Within r2SCAN+rVV10, Al2CO [I-42d] is found to have a net spin moment of 0.00 μB/atom.